DFT results

With r²SCAN, we obtain for a Zn atom (with a share of the trapped electrons; neighbours O at 1.94, 2.00 and 2.21 Å; nearest metal Zn at 2.48 Å; 2.31 Å from the defect) at interstitial H (charge -1; as a hydroxyl; nearest metals Zn at 2.3 Å, Zn at 2.4 Å, Zn at 2.6 Å, Zn at 2.7 Å and Ga at 3.0 Å) in amorphous gallium zinc oxide with an atomic Ga:Zn ratio of 1:2 (remark: a learned potential made the glass; metals trap two of the electrons, and in HSE06 such forms are almost never as stable as charge +1; includes a lasting rearrangement of the glass) a defect-induced increase in the s-electron population of the atom's sphere of 0.06.
Calculations on an In atom (with a share of the trapped electrons; neighbours O at 2.08, 2.13, 2.13 and 2.32 Å; H at 2.36 Å; nearest metal Ga at 2.78 Å; 2.23 Å from the defect) at an O vacancy with one H 2.2 Å away (charge -1; as H on metal; the missing O was bonded to 3 In and 1 Ga; the metals nearest to the vacant site are Ga at 1.6 Å, In at 2.2 Å, In at 2.5 Å, In at 2.5 Å and Ga at 3.4 Å) in amorphous In-Ga-Zn oxide (In:Ga:Zn = 2:1:2) with r²SCAN (remark: a learned potential made the glass; it may ionize in a larger cell; metals trap two of the electrons, and in HSE06 such forms are almost never as stable as charge +1) yield a defect-induced increase in the s-electron population of the atom's sphere of 0.04.
Calculations on an In atom (with a share of the trapped electrons; neighbours O at 2.14, 2.19 and 2.23 Å; nearest metal Ga at 2.99 Å; 1.63 Å from the defect) at an O vacancy (charge 0; the missing O was bonded to 1 In and 2 Ga; nearest metals In at 1.6 Å, Ga at 1.8 Å, Ga at 2.1 Å, In at 2.9 Å and In at 3.6 Å) in amorphous InGaZnO_x (In/Ga/Zn molar ratio 2/3/1) with r²SCAN (remark: a learned potential made the glass) yield a defect-induced increase in the s-electron population of the atom's sphere of 0.16.
With r²SCAN, we obtain for a Ga atom (with a share of the trapped electrons; neighbours O at 1.87, 1.95 and 2.01 Å; nearest metal Zn at 2.49 Å; 1.68 Å from the defect) at an O vacancy (charge 0; the missing O was bonded to 2 Ga and 1 Zn; nearest metals Zn at 1.6 Å, Ga at 1.7 Å, Ga at 2.4 Å, Ga at 3.1 Å and Ga at 3.2 Å) in amorphous gallium zinc oxide with an atomic Ga:Zn ratio of 2:1 (remark: a learned potential made the glass) a defect-induced increase in the s-electron population of the atom's sphere of 0.13.
With r²SCAN, we obtain for an In atom (with a share of the trapped electrons; neighbours O at 2.10, 2.17, 2.24 and 2.29 Å; nearest metal In at 2.92 Å; 1.67 Å from the defect) at an O vacancy with one H 4.1 Å away (charge -1; as H on metal; the missing O was bonded to 3 In and 1 Ga; the metals nearest to the vacant site are In at 1.6 Å, In at 1.7 Å, In at 2.5 Å, In at 3.3 Å and In at 3.4 Å) in amorphous InGaZnO_x (In/Ga/Zn molar ratio 4/1/1) (remark: a learned potential made the glass; it may ionize in a larger cell; metals trap two of the electrons, and in HSE06 such forms are almost never as stable as charge +1) a defect-induced increase in the s-electron population of the atom's sphere of 0.10.
Calculations on an In atom (with a share of the trapped electrons; neighbours O at 2.13, 2.15, 2.31 and 2.49 Å; nearest metal Zn at 2.71 Å; 1.71 Å from the defect) at an O vacancy with one H 3.9 Å away (charge -1; as H on metal; the missing O was bonded to 1 In and 3 Zn; the metals nearest to the vacant site are In at 1.7 Å, Zn at 1.8 Å, In at 2.4 Å, In at 2.5 Å and Zn at 3.2 Å) in amorphous indium zinc oxide with an atomic In:Zn ratio of 1:2 with r²SCAN (remark: a learned potential made the glass; it may ionize in a larger cell; metals trap two of the electrons, and in HSE06 such forms are almost never as stable as charge +1; includes a lasting rearrangement of the glass) yield a defect-induced increase in the s-electron population of the atom's sphere of 0.17.
With r²SCAN, we obtain for a Ga atom (with a share of the trapped electrons; neighbours O at 1.86, 1.87 and 1.89 Å; nearest metal In at 2.54 Å; 3.36 Å from the defect) at interstitial H (charge -1; as a hydroxyl; nearest metals Ga at 2.4 Å, Ga at 2.7 Å, Ga at 2.7 Å, In at 2.7 Å and In at 2.8 Å) in amorphous InGaZnO_x (In/Ga/Zn molar ratio 1/3/2) (remark: a learned potential made the glass; metals trap two of the electrons, and in HSE06 such forms are almost never as stable as charge +1) a defect-induced increase in the s-electron population of the atom's sphere of 0.06.
With r²SCAN, we obtain for an In atom (with a share of the trapped electrons; neighbours O at 2.02, 2.06, 2.13 and 2.14 Å; nearest metal In at 3.05 Å; 3.73 Å from the defect) at an O vacancy (charge 0; the missing O was bonded to 3 In and 1 Zn; nearest metals In at 1.6 Å, Zn at 1.8 Å, In at 2.0 Å, In at 2.9 Å and In at 3.7 Å) in amorphous In-Zn oxide (In:Zn = 2:1) (remark: a learned potential made the glass; includes a lasting rearrangement of the glass) a defect-induced increase in the s-electron population of the atom's sphere of 0.07.
With r²SCAN, we obtain for an In atom (with a share of the trapped electrons; neighbours O at 2.15, 2.20, 2.21 and 2.29 Å; nearest metal In at 2.78 Å; 3.07 Å from the defect) at interstitial H (charge -1; as a hydroxyl; nearest metals In at 2.5 Å, In at 2.6 Å, In at 2.7 Å, In at 2.9 Å and In at 3.0 Å) in amorphous In2O3 (remark: a learned potential made the glass; it may ionize in a larger cell; metals trap two of the electrons, and in HSE06 such forms are almost never as stable as charge +1) a defect-induced increase in the s-electron population of the atom's sphere of 0.16.
Calculations on a Ga atom (with a share of the trapped electrons; neighbours O at 1.89, 1.90 and 1.90 Å; nearest metal In at 2.70 Å; 1.47 Å from the defect) at an O vacancy (charge 0; the missing O was bonded to 1 In and 2 Ga; nearest metals Ga at 1.5 Å, In at 1.5 Å, Ga at 2.5 Å, Ga at 3.3 Å and In at 3.4 Å) in amorphous indium gallium oxide with an atomic In:Ga ratio of 1:2 with r²SCAN (remark: a learned potential made the glass) yield a defect-induced increase in the s-electron population of the atom's sphere of 0.09.
Calculations on a Zn atom (with a share of the trapped electrons; neighbours O at 1.96, 2.06 and 2.08 Å; nearest metal Zn at 2.62 Å; 1.84 Å from the defect) at an O vacancy holding one H (charge -1; as H on metal; the missing O was bonded to 1 In and 3 Zn; nearest metals In at 1.5 Å, Zn at 1.8 Å, Zn at 1.9 Å, Zn at 2.2 Å and In at 3.3 Å) in amorphous In-Zn oxide (In:Zn = 1:3) with r²SCAN (remark: a learned potential made the glass; it may ionize in a larger cell; metals trap two of the electrons, and in HSE06 such forms are almost never as stable as charge +1) yield a defect-induced increase in the s-electron population of the atom's sphere of 0.07.
With r²SCAN, we obtain for an In atom (with a share of the trapped electrons; neighbours O at 2.19, 2.22, 2.23 and 2.27 Å; H at 2.06 Å; nearest metal In at 2.79 Å; 1.83 Å from the defect) at an O vacancy holding one H (charge -1; as H on metal; the missing O was bonded to 3 In and 1 Zn; nearest metals In at 1.8 Å, In at 2.1 Å, Zn at 2.2 Å, In at 2.3 Å and Ga at 3.2 Å) in amorphous In-Ga-Zn oxide (In:Ga:Zn = 2:1:1) (remark: a learned potential made the glass; it may ionize in a larger cell; metals trap two of the electrons, and in HSE06 such forms are almost never as stable as charge +1) a defect-induced increase in the s-electron population of the atom's sphere of 0.12.